Computed values

the reaction Ni(C2H5)Cl* + H* → NiCl* + C2H6* on Ni(111); optB88-vdW//rev-vdW-DF2 (remark: this method puts whole depositions too far uphill); reaction energy (each species adsorbed separately) 0.15 eV
wurtzite GaN (space group P63mc), Ni on Ga's site, in its lowest form at each charge; HSE (remark: not checked against measurements); relaxation volume (charge -1, Fermi level at the valence band top) 1.6 Å³; relaxation volume (charge -1, Fermi level at the conduction band bottom) -4.5 Å³; slope of the formation energy with tensile biaxial strain in the (001) plane (charge -1, Fermi level at the valence band top) -23 meV/%; slope of the formation energy with tensile strain under uniaxial stress along [100] (charge -1, Fermi level at the valence band top, minimum over orientations) -15 meV/%; slope of the formation energy with tensile strain under uniaxial stress along [100] (charge -1, Fermi level at the valence band top, maximum over orientations) 6 meV/%
cluster of 5 W atoms on the bare TiC(100) surface, lowest form found, unreacted with the surface; GGA-PBEsol (remark: the same calculation in r2SCAN+rVV10 missed its lab check); binding energy per atom against isolated adatoms (positive if bound) 1.26 eV; energy to detach one atom as an isolated adatom 1.29 eV; energy per atom relative to the bulk metal 1.97 eV; binding energy per atom against free atoms (positive if bound) 7.17 eV
rutile TiO2 with 4 Ti replaced by Al and 2 oxygen vacancies in a supercell of 8 formula units, lowest arrangement found, stress-free, space group P1, the ideal rutile cell's axes a ≤ b; LDA (remark: not checked against measurements; the rutile cell is probably only metastable; undoped rutile TiO2 comes out much too soft; includes local shifts around the defects); mean polar displacement of Ti along a 0.046 Å; mean polar displacement of Ti along b 0.075 Å; mean polar displacement of Ti along c 0.070 Å; ionic polarization from formal charges 9.9 μC/cm²
beta-Ga2O3 (space group C2/m), substitutional phosphorus on the oxygen site, charge +2, spin 1/2, on the O site with 3 Ga at a mean 1.91 Å, about C1 symmetry, nucleus: O with 3 Ga at 1.85 to 1.95 Å, 2.76 Å from the atom with the most spin; HSE (remark: this charge is never the stable one); net p spin on the atom (in its PAW sphere) 0.031 electrons
magnesium film strained to the in-plane lattice constant of bare ZrN(100), 2 monolayers; r²SCAN+rVV10; work function 3.50 eV; shortest distance from the first layer to substrate N 2.20 Å; magnitude of the top layer's Hirshfeld spin moment per atom 0.00 μB
gas-phase ion-pair formation e⁻ + Ni(CO)2(NMe3) → Ni(CO)2⁻ + NMe3⁺ + e⁻; B2GP-PLYP-D3(BJ)//ωB97X-D3(BJ) (remark: not checked against measurements; the double hybrid and the other functionals disagree; spin-contaminated); thermochemical threshold energy at 0 K 10.39 eV
gas-phase reaction Te(NHMe)2 → Te(NHMe) + NHMe; PBE0-D3(BJ); Te-N distance to the leaving ligand in the reactant 2.001 Å; total Wiberg-Mayer bond order to the leaving ligand 0.90; relaxed force constant of the bond that breaks 254 N/m; Bader charge on the leaving ligand in the reactant -0.46 e; electronic dissociation energy to unrelaxed fragments 218 kJ/mol